First-principles data

CCSD(T)//ωB97X-D3(BJ) predicts that the gas-phase dissociation GaCpCl2 → GaCl2 + Cp (remark: not checked against measurements) has a bond dissociation energy at 0 K of 2.73 eV. ωB97M-V//ωB97X-D3(BJ) gives the gas-phase dissociation Co(CO)(NO)(NMe3) → Co(CO)(NMe3) + NO (remark: not checked against measurements; spin-contaminated) a bond dissociation energy at 0 K of 1.62 eV. ωB97M-V//ωB97X-D3(BJ) predicts that the gas-phase dissociation Se(NH2)(NEt2) → Se(NH2) + NEt2 (remark: not checked against measurements) has a bond dissociation energy at 0 K of 1.88 eV. r2SCAN-D4//ωB97X-D3(BJ) predicts that the gas-phase dissociation Nb(SiMe3)F4 → NbF4 + SiMe3 (remark: not checked against measurements) has a bond dissociation energy at 0 K of 2.00 eV.